r²SCAN run on NaFeHfS3 in P-1 finished: nearest neighbours (Fe–S) = 2.31 Å, nearest neighbours (Hf–S) = 2.52 Å, nearest neighbours (Na–S) = 2.86 Å
r²SCAN+rVV10 run on 1T-tantalum carbosulfide in P-3m1 finished: reflectance (450 nm) = 33 %, reflectance (550 nm) = 27 %, reflectance (633 nm) = 22 %, reflectance (650 nm) = 26 %
r²SCAN shifted to the HSE06 gap run on ZnRuSbO6 in P4_2nm finished: refractive index at 589 nm (across c) = 2.78, refractive index at 589 nm (along c) = 3.02
r²SCAN run on HfTi5C5 in C2/m finished: elastic constant (C46) = -1.0 GPa
r²SCAN run on Cr5Ge3C in P6_3/mcm finished: plasma frequency = 1.94 eV, rms Fermi velocity = 1.75 ×10⁵ m/s, resistivity times mean free path = 24.8 ×10⁻¹⁶ Ω m², lowest plasma frequency = 1.81 eV, highest plasma frequency = 2.19 eV, resistivity times mean free path along best axis = 19.3 ×10⁻¹⁶ Ω m²
r²SCAN run on Sc2PtZn2 in Cmmm finished: states at the Fermi level per eV per atom of its element (Sc 3d) = 0.74, states at the Fermi level per eV per atom of its element (Pt 5d) = 0.26, states at the Fermi level per eV per atom of its element (Zn 3d) = 0.011
r²SCAN+rVV10 run on Pb2Cu3O2(NO3)2(SeO3)2 in Cmc2_1 finished: energy above hull = 21 meV/atom, cohesive energy = 4.02 eV/atom, density = 5.03 g/cm³, formation energy with spin-orbit coupling = -0.796 eV/atom
r²SCAN run on scandium monogermanide (ScGe) in Cmcm finished: mean interband ε2 from 800 to 2500 nm = 20
r²SCAN+rVV10 run on RbNaPuCl6 in P-31c finished: magnetisation = 0.16 T
r²SCAN run on Pd8Zn2Si in Immm finished: reflectance (450 nm) = 56 %, reflectance (550 nm) = 61 %, reflectance (633 nm) = 64 %, reflectance (650 nm) = 65 %
r²SCAN run on Na4HoSc3Se8 in R-3m (remark: 4f levels left out) finished: calculated band gap = 1.7 eV
r²SCAN+rVV10 run on SiSeS in Ima2 finished: distance to the next valence band = 0.78 eV
r²SCAN+rVV10 run on LiBaCeSe3 in Cmcm finished: electrons per atom (filled shells, Ba 5p) = 6.0, band centre from the valence band top (filled shells, Ba 5p) = -13.80 eV, electrons per atom (filled shells, Ce 5d) = 1.8, electrons per atom (filled shells, Ce 4f) = 1.2, band centre from the valence band top (filled shells, Ce 4f) = -0.27 eV, electrons per atom (filled shells, Se 4p) = 5.0
r²SCAN run on Ba4MgSn3O12 in Im-3m finished: net magnetic moment = 0.1 μB/atom
r²SCAN run on Au2Sn2Bi in P4/mbm finished: electrons per atom (filled shells, Bi 6s) = 1.9, band centre from the Fermi level (filled shells, Bi 6s) = -10.84 eV, electrons per atom (filled shells, Bi 6p) = 3.1, band centre from the Fermi level (filled shells, Bi 6p) = -3.16 eV
HSE run on veszelyite (Cu2Zn(PO4)(OH)3·2H2O) finished: calculated band gap = 4.2 eV